DFT results

a-Ga2O3, Ga atom (with a share of the trapped electrons; neighbours O at 1.86, 1.90 and 1.98 Å; nearest metal Ga at 2.36 Å; 3.91 Å from the defect) at an O vacancy holding one H (charge -1; as H on metal; the missing O was bonded to 3 Ga; nearest metals Ga at 1.6 Å, Ga at 1.9 Å, Ga at 2.4 Å, Ga at 3.2 Å and Ga at 3.5 Å) / LAK on r2SCAN geometries (remark: such values missed their lab check; a learned potential made the glass; metals trap two of the electrons, and in HSE06 such forms are almost never as stable as charge +1) / gallium-71 quadrupolar coupling C_Q 28.7 MHz / quadrupolar asymmetry parameter η_Q 0.76
non-crystalline In-Ga oxide of metal composition In:Ga = 1:5, Ga atom (bonded to 5 O; 3.55 Å from the defect) at interstitial H (charge -1; as a hydroxyl; nearest metals Ga at 2.4 Å, Ga at 2.7 Å, In at 2.7 Å, Ga at 2.9 Å and Ga at 3.6 Å) / LAK on r2SCAN geometries (remark: such values missed their lab check; a learned potential made the glass; metals trap two of the electrons, and in HSE06 such forms are almost never as stable as charge +1; includes a lasting rearrangement of the glass) / gallium-71 quadrupolar coupling C_Q -10.7 MHz